Calculated properties

## Mo2Re2S7Se (Pm)
r²SCAN+D3(BJ) results
lattice constant a: 5.546 Å
lattice constant b: 3.154 Å
lattice constant c: 12.37 Å

## Ti2GaSi3 (Amm2), (0 1 0)-oriented surface, film 7.1 angstroms in thickness
DFT-PBEsol results
calculated band gap: 0.00 eV